{"compound": "OH-terminated amorphous SiO2 (4.1 OH nm⁻²)", "system": "reaction Ru(chd)(CO)3 → Ru(chd)(CO)2* + CO (Ru(chd)(CO)3 = tricarbonyl(1,3-cyclohexadiene)ruthenium) at a full inhibitor layer of (dimethylamino)trimethylsilane (bound by SiMe3(NMe2) + H* → SiC3H9* + C2H7N; 2.8 per nm²), less one molecule per cell,, 1.45 nm² surface unit cell", "method": "optB88-vdW//r²SCAN+rVV10", "remark": "not checked against measurements; one patch of a glass that a learned potential made; the slab has a lower form", "transition-state energy (relative to the separated reactants) [eV]": 0.73, "activation barrier (from the adsorbed state) [eV]": 1.63, "shift of the transition-state energy by the inhibitor (inhibited less uninhibited surface, each at its best site) [eV]": 0.15}
{"compound": "amorphous InGaZnO4", "system": "O atom (neighbours Ga at 1.84 Å (which has 4 O), Ga at 1.84 Å (4 O), Zn at 2.03 Å (4 O); 3.77 Å from the defect) at an O vacancy (charge 0; the missing O was bonded to 1 In and 2 Ga; nearest metals Ga at 1.9 Å, In at 2.2 Å, Ga at 3.0 Å, In at 3.0 Å and Zn at 3.5 Å), 1 eV broadening, energy scale calibrated to ZnO's measured peak", "method": "LAK with a full core hole on r²SCAN geometries", "remark": "not checked against measurements; a learned potential made the glass; includes a lasting rearrangement of the glass", "peak cross-section of the O K-edge absorption (1st of 4 peaks) [Mb]": 1.06, "peak cross-section of the O K-edge absorption (2nd of 4 peaks) [Mb]": 1.00, "peak cross-section of the O K-edge absorption (3rd of 4 peaks) [Mb]": 0.61, "peak cross-section of the O K-edge absorption (4th of 4 peaks) [Mb]": 0.39}
{"compound": "ZrCl4 over Ru(0001) partly covered by a (2×2) O adlayer of one-quarter monolayer in hcp threefold hollows", "system": "0.99 intact molecules per nm²", "method": "r²SCAN+rVV10", "remark": "not checked against measurements", "adsorption energy (negative if bound) [eV]": -2.89}
{"compound": "freestanding (111)-oriented monoclinic HfO2 (P21/c) thin film with a thickness of 3 cation layers", "system": "H2O coverage of 4 per 49 Å² on each side", "method": "r²SCAN on r²SCAN+rVV10 geometries", "remark": "the same calculation in r2SCAN+rVV10 missed its lab check", "surface energy (mean of both faces, relative to the crystal and free H2O at 0 K) [J/m2]": -0.20, "energy change from the bare film (per H2O taken up, negative if favorable) [eV]": -1.262}